Calculated properties

compound; symmetry; case; functional; remark; result
(Li, Hf)-codoped w-GaN with Li on 4.17% and Hf on 8.33% of cation sites; -; 0 GPa, Ga₄₂Hf₄Li₂N₄₈ quasirandom supercell, single configuration; r2SCAN; not checked against measurements; "a-axis lattice constant 3.219 Å; c lattice parameter 5.207 Å"
a-Al₂O₃; -; reaction Al-O + H2S → Al-SH + H-O of one molecule with one Al-O bond, for cleavage of one 1.77 Å bond selected for a low transition-state energy, where the attacked Al has 4 O neighbors and the departing O has 3 Al neighbors, with angles of 91° and 138° to the bond at that O; rev-vdW-DF2 on r2SCAN+rVV10 geometries; "not checked against measurements; a learned potential made the glass; the search is unsure in glasses with a metal"; initial-state energy (molecule next to the bond) referenced to the free gas and the bare glass 0.62 eV
aluminum nitride; P6₃mc; wurtzite phase, tensile loading along [2-1-10] at a fixed pressure of −2 GPa, remaining stresses relaxed, stress and strain measured from the hydrostatically loaded crystal; r2SCAN; -; "tensile stress (true) at 15% extension 35.6 GPa; tensile stress (true) at 17.5% extension 37.9 GPa; tensile stress (true) at 18.2% extension 37.9 GPa; tensile stress (true) at 18.8% extension 37.6 GPa"
the hcp Ru(0001) / 12.3 F atoms per nm² / hcp Ru(0001) junction; -; listed from the bottom up, close-packed rows parallel; LAK + Landauer transport; "the same calculation in r2SCAN missed its lab check on sharp joins of pure metals; an idealized interface"; "area-specific resistance 3.86 fΩ m²; electron reflection coefficient R (mean) 86.8 %; specific Landauer conductance (per unit area) 0.2248 ×10¹⁵ S/m²"
gaseous MoOCl4⁺; -; doublet, cation of: tetrachlorooxomolybdenum; ωB97X-D3(BJ); -; "Hirshfeld charge of the molybdenum atom 0.87 e; Hirshfeld charge of the oxygen atom -0.14 e; lowest Hirshfeld (stockholder) charge at any one chlorine centre 0.04 e; maximum Cl partial atomic charge (Hirshfeld) 0.10 e; Hirshfeld atomic spin population of molybdenum 0.01; Hirshfeld atomic spin population of oxygen 0.00"
zinc oxide; -; N_O, charge +2, spin 1/2, about Cs symmetry, nucleus: Zn with 4 O at 1.97 to 1.99 Å, 5.01 Å from the atom with the most spin, mean of 2 alike; r2SCAN on HSE06 geometries; this charge is never the stable one; "zinc-67 nuclear quadrupole coupling constant (NQCC) 3.17 MHz; N↑ − N↓ in the atom's Voronoi cell 0.002 electrons"
NH₂/H-terminated Si(100)-(2×1) (one of each per dimer, all NH₂ on the same side of the dimer row); -; aniline adsorbed, supercell area of 1.18 nm²; r2SCAN+rVV10; -; "adsorption-induced change in cell dipole moment, positive with the positive end outward -0.07 e Å; ZPVE contribution to the adsorption energy 0.03 eV; entropy change upon adsorption within the harmonic approximation, T = 250 °C, p = 1 bar -167 J/(mol K)"
α-cristobalite SiO2(101) with 4.9 single silanols per nm²; -; recoil ejection of H from the surface, kick along the outward normal to the H atom, which has 1 H-O bond to the surface and is outermost, 1.63 nm² cell at 0 K; r2SCAN molecular dynamics; "not checked against measurements; from the kinematics of one elastic head-on hit from behind, so not a sputtering threshold"; "kinematic minimum of the He ion energy for producing the threshold recoil 11.3 eV; kinematic minimum of the Ne ion energy for producing the threshold recoil 39.9 eV; kinematic minimum of the Ar ion energy for producing the threshold recoil 75.3 eV; kinematic minimum of the Kr ion energy for producing the threshold recoil 154 eV; kinematic minimum of the Xe ion energy for producing the threshold recoil 239 eV; incident e⁻ energy at the onset of ejection by direct momentum transfer 3.32 keV"
an isolated pair of neutral He and Zr atoms; -; lowest electronic state found, spin-unrestricted; scalar-relativistic Hartree-Fock; unlike r2SCAN's; "number of spin-up minus spin-down electrons with the atoms 0.125 Å apart 6; number of spin-up minus spin-down electrons with the atoms 0.15 Å apart 6; number of spin-up minus spin-down electrons with the atoms 0.3 Å apart 6; number of spin-up minus spin-down electrons with the atoms 0.6 Å apart 2; number of spin-up minus spin-down electrons with the atoms 1.1 Å apart 2"
4H-SiC; P63mc; O on C's site, in its lowest form at each charge; HSE06; "its two charges lie on unlike sites or axes; not checked against measurements"; "(+1/0) charge transition level above the VBM at -1.5% hydrostatic volume change 2.348 eV; (+1/0) charge transition level above the VBM at +1.5% hydrostatic volume change 2.294 eV; (+1/0) charge transition level above the VBM at +2% biaxial strain in the (001) plane 2.297 eV; thermodynamic transition level (+1/0) relative to the valence band maximum, uniaxial stress along [100] giving -1% strain, energetically preferred orientation 2.165 eV; thermodynamic transition level (+1/0) relative to the valence band maximum, uniaxial stress along [100] giving +1% strain, energetically preferred orientation 2.272 eV"
aqueous Ga(OH)₂(H₂O)-AsH₂ + H₂SO₄ reaction (Ga–As cleavage, GaAs cluster model); -; 3 additional explicit water molecules, 1 M preassociated etchant, incoming ligand binds to the metal first; ωB97M-V/C-PCM//B3LYP-D4; "this method missed its lab check; the metal has fewer neighbors than in many solids, so may react far more easily than its film; the metal may hold too few waters; ωB97M-V's barriers on metals are below measured ones"; "Gibbs free energy of activation ΔG‡ at 25 °C for the greatest climb from the reactants or any previously reached minimum (whether or not on the path) 86.5 kJ/mol; log₁₀(k_TST/s⁻¹) per bond (25 °C, [preassociated etchant] = 1 M) -2.4"
low-density amorphous InGaZnO₄ (4.75 g/cm³); -; "O atom (bonded to 2 In and 1 Ga; to 2 In, 1 Ga and 1 Zn without the defect; 3.99 Å from the defect) at interstitial H (charge -1; as a hydroxyl; nearest metals Ga at 2.4 Å, In at 2.5 Å, Zn at 2.7 Å, In at 2.9 Å and In at 3.0 Å)"; r2SCAN; "not checked against measurements; a learned potential made the glass; metals trap two of the electrons, and in HSE06 such forms are almost never as stable as charge +1; without the cell's charged background, about 0.2 eV higher per unit of positive charge; with the core hole its sign may differ"; "initial-state chemical shift of the O 1s binding energy from its mean in the defect-free film -0.60 eV; ΔEB(O 1s, initial state) with respect to the same site in the defect-free cell -0.56 eV"
PO* + * → O* + P* on Al-terminated Al₃Ti(110), with * a surface site; -; -; rev-vdW-DF2; not checked against measurements; reaction energy for separately adsorbed reactants and products -1.64 eV
chlorine as an impurity at the Σ = 11 (332) symmetrical tilt boundary about [1-10] in b.c.c. molybdenum; -; interstitial, 1.07 solute atoms/nm²; LAK + Landauer transport; "the same calculation in r2SCAN missed its lab check on pure metals' clean boundaries; may not be converged"; "impurity-induced excess boundary resistance (resistance × area) 0.002 fΩ m²; area-specific resistance 0.959 fΩ m²; electron reflection coefficient R (mean) 52.6 %; specific Landauer conductance (per unit area) 0.5484 ×10¹⁵ S/m²"
the gas-phase dissociative electron attachment e⁻ + WH2Cl → WH2⁻ + Cl; -; -; PBE0-D3(BJ)//ωB97X-D3(BJ); not checked against measurements; thermochemical threshold Eth(0 K) 3.67 eV
Ir; Fm-3m; in tension along [210], other stresses relaxed; r2SCAN; "this method missed its lab check; in r2SCAN an instability sets in before the peak"; "tensile σ_ideal (first true-stress peak) 32.9 GPa; ratio of theoretical strength to Young's modulus (σth/E) 0.058"